* Mo2Al2B7C (Fmm2, No. 42), far configuration: SG4 D(E) averaged from about 0.4 eV below to about 0.4 eV above EF 0.276 states/eV per atom
* PtAu2 (I4/mmm, No. 139), neutral Pt vacancy, supercell size: 27 atoms, chemical potential limit: Au-rich: mBEEF (remark: doubtful: it includes the strain energy of another functional's geometry) defect formation enthalpy ΔHf 0.60 eV